Calculated properties

When a (100) slab of orthorhombic VPtNi intermetallic (space group Imm2, no. 44) (6.6 Å thick film) is calculated with PET-OMat-S (machine-learned potential), the surface energy per unit area is 2.4 J/m².
When K2NiF4-type barium orthoplumbate(001) (19.9 Å thick film) is calculated with SevenNet-l3i5 (machine-learned potential), the surface energy per unit area is 0.5 J/m².
When the (110) surface of LiZn (space group Pm-3m) (4.3 Å film) is calculated with SevenNet-l3i5 (machine-learned potential), the surface energy per unit area is 0.4 J/m².
We ran r2SCAN meta-GGA on the (010) surface of NiCu5 (space group C2/m) (11.3 Å film) (remark: doubtful: it includes the strain energy of another functional's geometry) and found that its surface energy per unit area is 1.8 J/m².
We ran PET-OMat-S (machine-learned potential) on a (100) slab of orthorhombic TiNiSi$_{2}$ (titanium nickel silicide) (space group Pmn2$_{1}$, no. 31) (3.8 Å thick film) and found that its surface energy per unit area is 1.4 J/m².
We ran DFT (PBEsol) on cinnabar mercury(II) telluride(10$\bar{1}$0) (10.4 Å thick film) and found that its surface energy per unit area is 0.3 J/m².
We ran PET-MAD-S 1.6 (machine-learned potential) on a (0001) slab of hexagonal AuAg$_{3}$ intermetallic (space group P6$_{3}$/mmc, no. 194) (4.7 Å thick film) and found that its surface energy per unit area is 0.9 J/m².
When a (11$\bar{2}$0) slab of hexagonal Au$_{2}$AgPd intermetallic (space group P$\bar{6}$m2, no. 187) (4.3 Å thick film) is calculated with EAM (force field), the surface energy per unit area is 1.3 J/m².
When the (001) surface of MoAl12 (space group Im-3) (3.8 Å film) is calculated with CHGNet 0.3.0 (machine-learned potential), the surface energy per unit area is 0.9 J/m².
When cubic cobalt metal(110) (space group Fm$\bar{3}$m, no. 225) (15.0 Å thick film) is calculated with DFT (PBE), the surface energy per unit area is 2.4 J/m². Measurements on Co (Fm-3m) find a mean surface energy of 1.95 J/m² (solid-vapour, near melting point).
When ferroelectric lithium metatantalate(11$\bar{2}$0) (7.7 Å thick film) is calculated with CHGNet 0.3.0 (machine-learned potential), the surface energy per unit area is 1.0 J/m².
When the (001) surface of Ni (space group Fm-3m) (7.0 Å film) is calculated with DFT (PBEsol) (remark: doubtful: it includes the strain energy of another functional's geometry), the surface energy per unit area is 2.6 J/m². Experimentally, Ni (Fm-3m) has a mean surface energy of 2.28 J/m² (crystal-vapor).
We ran DFT (PBEsol) on the (100) surface of Zr3Ga2 (space group P4/mbm) (3.6 Å film) and found that its surface energy per unit area is 2.2 J/m².
When a (110) slab of tetragonal Mg$_{3}$ZnO$_{4}$ (magnesium zinc oxide) (space group P4/mmm, no. 123) (8.5 Å thick film) is calculated with MACE-MPA-0 (machine-learned potential), the surface energy per unit area is 0.7 J/m².
When a (010) slab of monoclinic In$_{4}$Sn intermetallic (space group C2/m, no. 12) (3.6 Å thick film) is calculated with PET-OMAD-S (machine-learned potential), the surface energy per unit area is 0.5 J/m².
We ran r2SCAN meta-GGA on a (010) slab of orthorhombic TaNb$_{2}$C$_{3}$ (tantalum niobium carbide) (space group Immm, no. 71) (6.7 Å thick film) (remark: doubtful: it includes the strain energy of another functional's geometry) and found that its surface energy per unit area is 1.6 J/m².
When a (110) slab of orthorhombic HfSnS$_{4}$ (hafnium tin sulfide) (space group Imma, no. 74) (10.3 Å thick film) is calculated with PET-MAD-S 1.6 (machine-learned potential), the surface energy per unit area is 0.5 J/m².
We ran PET-OMAD-S (machine-learned potential) on tetragonal sodium lanthanum disulfide(110) (space group I4$_{1}$/amd, no. 141) (8.1 Å thick film) and found that its surface energy per unit area is 0.6 J/m².
When ilmenite-type cadmium metastannate(0001) (15.0 Å thick film) is calculated with DFT (PBEsol), the surface energy per unit area is 0.6 J/m².
When a (100) slab of orthorhombic BaPb intermetallic (space group Cmcm, no. 63) (7.9 Å thick film) is calculated with DFT (PBEsol), the surface energy per unit area is 0.7 J/m².
We ran DFT (PBEsol) on a (110) slab of tetragonal KInS$_{2}$ (potassium indium sulfide) (space group I$\bar{4}$2d, no. 122) (10.1 Å thick film) and found that its surface energy per unit area is 0.4 J/m².
We ran WC on Ruddlesden-Popper distrontium titanate(001) (12.5 Å thick film) (remark: doubtful: it includes the strain energy of another functional's geometry) and found that its surface energy per unit area is 0.8 J/m².
We ran PET-MAD-S 1.6 (machine-learned potential) on the (010) surface of WSiGe (space group Pmmn) (12.1 Å film) and found that its surface energy per unit area is 1.7 J/m².
When O'3-sodium nickel dioxide(100) (space group C2/m, no. 12) (5.0 Å thick film) is calculated with DFT (PBEsol), the surface energy per unit area is 0.8 J/m².